Simulation summary

Task: estimate the DFT-PBEsol result for Sc3B5AsP7 [Pm].
Answer: energy of formation -0.39 eV/atom

Q: What does DFT (LDA) give for the ordered Sn0.5Ge0.5O2 (010) surface [Cmmm] (13.3 Å thick)?
A: The ionization energy is 7.78 eV.

Q: What does DFT (LDA) give for ordered Sn0.5Ge0.5 [P63/mmc]?
A: The density of states within about 0.2 eV of the Fermi level is 0.521 states/eV per atom and the mean Fermi velocity is 9.766 10⁵ m/s.

Task: estimate the DFT-PBE result for the barium pernitride (010) surface [C2/c] (8.7 Å thick).
Answer: work function 1.70 eV

Task: estimate the PBE+D3(BJ) result for BiSb3Se3Te3 [P1].
Answer: lattice constant a 4.178 Å, lattice constant b 7.235 Å and lattice constant c 10.02 Å

Task: estimate the DFT-PBEsol result for Co3Pt2PdO6 [C2/m].
Answer: energy of mixing from PdCoO2 and PtCoO2 in the R-3m structure 2.183 meV/atom

Task: estimate the DFT-PBE result for the (11-20) surface of CdHgSSe [R3m] (4.3 Å film).
Answer: ionization energy 5.69 eV

Task: estimate the DFT-PBEsol result for a neutral Cu-on-Al antisite in Cu2GaAlO4 [P-3m1] (under -1.2% of biaxial strain in the (0001) plane, 32-atom cell).
Answer: mean outward shift of the defect site's first shell of neighbours 0.083 Å and largest shift of a host atom 0.084 Å

Q: What does PBE+D3(BJ) give for HfTiPtSe6 [P3m1]?
A: The density of states within about 0.4 eV of the Fermi level is 0.264 states/eV per atom.

Q: What does DFT (LDA) give for neutral V_{In} in calcite-type indium borate (40-atom supercell, referenced to the pure elements) (remark: doubtful: it includes the strain energy of another functional's geometry)?
A: The defect formation energy is 10.21 eV.

Task: estimate the Stillinger-Weber (force field) result for ordered ZnSe0.5Te0.5 [Pmn21].
Answer: bulk modulus 76 GPa

Q: What does DFT-PBE give for PdTeSe [C2/m]?
A: The lattice constant a is 12.00 Å, the lattice constant b is 3.953 Å, the lattice constant c is 6.862 Å, the density is 7.606 g/cm³, the mean distance to the nearest neighbour is 2.609 Å and the β of the conventional cell is 122.9 °.